First-principles data

r²SCAN gives an O atom (bonded to 1 In, 2 Ga and 1 Zn; 3.79 Å from the defect) at an O vacancy holding one H (charge -1; as H on metal; the missing O was bonded to 2 Ga and 2 Zn; nearest metals Zn at 1.3 Å, Zn at 1.6 Å, Ga at 2.3 Å, In at 2.8 Å and Ga at 3.2 Å) in amorphous InGaZnO4 (cooled at 3 K/ps) (remark: not checked against measurements; a learned potential made the glass; it may ionize in a larger cell; metals trap two of the electrons, and in HSE06 such forms are almost never as stable as charge +1; without the cell's charged background, about 0.2 eV higher per unit of positive charge; with the core hole its sign may differ) an initial-state O 1s core-level shift (CLS) from the mean O binding energy in the defect-free film of 0.37 eV and an initial-state O 1s core-level binding energy shift relative to the same atom in the defect-free structure of 0.03 eV.